First-principles data

Task: estimate the PET-OMAD-S+D3(BJ) (machine-learned potential) result for Na6AsPS4Se4 in P1 (+1% biaxial strain in the (001) plane).
Answer: volume 21.2 Å³ per atom

Task: estimate the GGA-PBE result for Mn8Fe7Ni in Pm-3m.
Answer: volume 11.3 Å³ per atom